PBEsol run on K2PdBrCl3 (Amm2) finished: atomic volume = 29.5 Å³ per atom